Within r²SCAN+U+rVV10, Mn$_{2}$K$_{3}$Br$_{3}$Cl$_{4}$ [No. 71] is found to have an electrons per atom (filled shells, K 3p) of 6.0, a band centre from the valence band top (filled shells, K 3p) of -12.32 eV, an electrons per atom (filled shells, Mn 3d) of 5.2, a band centre from the valence band top (filled shells, Mn 3d) of -2.75 eV, an electrons per atom (filled shells, Br 4p) of 5.7 and a band centre from the valence band top (filled shells, Br 4p) of -1.61 eV. Within r2SCAN meta-GGA, Cu$_{4}$Mg$_{5}$ [No. 12] is found to have an electrons per atom (filled shells, Cu 3d) of 9.9 and a band centre from the Fermi level (filled shells, Cu 3d) of -3.16 eV. CsH$_{2}$Br$_{3}$ [No. 15] was studied in r²SCAN+rVV10, where its electrons per atom (filled shells, Cs 5p) equals 6.0, its band centre from the valence band top (filled shells, Cs 5p) equals -6.60 eV, its electrons per atom (filled shells, H 1s) equals 0.6, its band centre from the valence band top (filled shells, H 1s) equals -4.70 eV, its electrons per atom (filled shells, Br 4p) equals 5.4 and its band centre from the valence band top (filled shells, Br 4p) equals -1.28 eV. NiAgF$_{5}$ [No. 15] was studied in r²SCAN+U, where its electrons per atom (filled shells, Ag 4d) equals 9.0, its band centre from the valence band top (filled shells, Ag 4d) equals -3.60 eV, its electrons per atom (filled shells, Ni 3d) equals 8.1, its band centre from the valence band top (filled shells, Ni 3d) equals -2.00 eV, its electrons per atom (filled shells, F 2p) equals 5.6 and its band centre from the valence band top (filled shells, F 2p) equals -3.11 eV. In$_{2}$PtRhLa [No. 129] was studied in r2SCAN meta-GGA, where its electrons per atom (filled shells, La 5d) equals 1.9, its band centre from the Fermi level (filled shells, La 5d) equals -2.48 eV, its electrons per atom (filled shells, La 4f) equals 0.2, its band centre from the Fermi level (filled shells, La 4f) equals -1.70 eV, its electrons per atom (filled shells, Rh 4d) equals 8.4 and its band centre from the Fermi level (filled shells, Rh 4d) equals -2.23 eV. Within r2SCAN meta-GGA, AuCu$_{3}$Pt [No. 15] is found to have an electrons per atom (filled shells, Pt 5d) of 9.3, a band centre from the Fermi level (filled shells, Pt 5d) of -2.98 eV, an electrons per atom (filled shells, Cu 3d) of 9.8, a band centre from the Fermi level (filled shells, Cu 3d) of -2.52 eV, an electrons per atom (filled shells, Au 5d) of 9.7 and a band centre from the Fermi level (filled shells, Au 5d) of -4.89 eV. Within r2SCAN meta-GGA, Pd3InAl2 [P4/mmm] is found to have an electrons per atom (filled shells, Al 3p) of 2.1 and a band centre from the Fermi level (filled shells, Al 3p) of -4.29 eV. Pd$_{2}$CeSi [No. 62] was studied in r2SCAN meta-GGA, where its electrons per atom (filled shells, Si 3p) equals 2.9 and its band centre from the Fermi level (filled shells, Si 3p) equals -3.29 eV. Within r2SCAN meta-GGA, Bi$_{2}$SnPt$_{3}$ [No. 63] is found to have an electrons per atom (filled shells, Pt 5d) of 9.1, a band centre from the Fermi level (filled shells, Pt 5d) of -3.47 eV, an electrons per atom (filled shells, Sn 5s) of 1.5, a band centre from the Fermi level (filled shells, Sn 5s) of -7.73 eV, an electrons per atom (filled shells, Sn 5p) of 2.5 and a band centre from the Fermi level (filled shells, Sn 5p) of -3.84 eV. Y2RhIn [P4/mmm] was studied in r2SCAN meta-GGA, where its electrons per atom (filled shells, Y 4d) equals 2.0, its band centre from the Fermi level (filled shells, Y 4d) equals -2.25 eV, its electrons per atom (filled shells, Rh 4d) equals 8.4, its band centre from the Fermi level (filled shells, Rh 4d) equals -2.49 eV, its electrons per atom (filled shells, In 5s) equals 1.2 and its band centre from the Fermi level (filled shells, In 5s) equals -5.75 eV. C$_{10}$H$_{8}$N$_{2}$O$_{2}$S$_{2}$Sn [No. 2] was studied in r²SCAN+rVV10, where its electrons per atom (filled shells, S 3p) equals 4.3 and its band centre from the valence band top (filled shells, S 3p) equals -2.33 eV. Within r2SCAN meta-GGA, CeRu4Sb12 [Im-3] is found to have an electrons per atom (filled shells, Ce 5d) of 2.0, a band centre from the Fermi level (filled shells, Ce 5d) of -2.86 eV, an electrons per atom (filled shells, Ce 4f) of 1.3, a band centre from the Fermi level (filled shells, Ce 4f) of -0.55 eV, an electrons per atom (filled shells, Ru 4d) of 7.6 and a band centre from the Fermi level (filled shells, Ru 4d) of -1.94 eV.